First-principles data

ωB97M-V//r2SCAN+rVV10 run on AlCl₃ on non-crystalline SiO₂ with 4.1 F per nm², associative (non-dissociative) adsorption at 0.69 nm⁻² (remark: not checked against measurements; one small patch, and a learned potential made the glass; the surface is metastable, as it has a lower form) finished: adsorption energy relative to ½ Al₂Cl₆ = -0.20 eV